{"formula": "Ag2BeSiTe4", "sg": "I-4, No. 82", "case": "carriers: electrons", "xc": "HSE06 with spin-orbit coupling where it matters, over all directions", "mean electron mass [m_e]": 0.35}
{"formula": "(1 1 -1) NiPtGe2 surface", "sg": "P21/m, No. 11", "xc": "RPBE", "adsorption energy of H by RPBE [eV]": -0.05, "adsorption energy of CO by RPBE [eV]": -1.36, "adsorption energy of H less that of CO by RPBE [eV]": 1.32}
{"formula": "NiIrSi", "sg": "Pnma", "case": "(001) surface, no spin", "xc": "r²SCAN", "surface energy [J/m2]": 2.11}
{"formula": "Mn3WO6", "sg": "R-3, No. 148", "xc": "r2SCAN+U", "energy of formation [eV/atom]": -2.13}